First-principles data

| compound | case | functional | remark | Mo 3d5/2 XPS peak position on a Fermi-referenced binding-energy scale calibrated with one measured line [eV] | ΔBE(Mo 3d5/2) vs. the substrate peak [eV] | initial-state term of ΔE_B(Mo 3d5/2) relative to the substrate line [eV] | final-state relaxation term in BE(Mo 3d5/2) − BE(substrate Mo 3d5/2) [eV] |
|---|---|---|---|---|---|---|---|
| Mo(110), with half a layer of O in threefold hollows (2×1) | surface Mo atom (bonded to 2 O, H and 10 Mo; 1.1 Å below the adsorbate-free surface's top heavy atom) beside the adsorbed product of the step NH3 → NH2* + H* (NH3 dissociates at a bond to H), coverage 0.89 per nm² | r2SCAN ΔSCF on r2SCAN+rVV10 geometries | the product may have lower forms | 228.30 | 0.40 | 0.50 | -0.10 |